a regular Sn-Al bond with added 2 F near the interface of amorphous Al2O3 on SnO(001), 0.7 Å into the SnO from interface 1 / HSE06+D3(BJ) (remark: one site in one model; shallow levels aren't counted) / charge state stable throughout the band gap of SnO 0.00 e